Calculated properties

Ni2Pd13 (P-1) was studied in r²SCAN, where its mean Bader atomic volume of nickel equals 11.2 Å3 and its mean Bader atomic volume of palladium equals 15.0 Å3.